crystal & symmetry & theory & antiferromagnetic-to-paramagnetic transition temperature [K] & mean-field ordering temperature [K] & Θ_CW [K] & magnon bandwidth W [meV] & fastest spin-wave speed [km s⁻¹] \\
\hline
Sc4CoCu2 & Cmmm & r²SCAN & 259 & 290 & 159 & 194 & 52 \\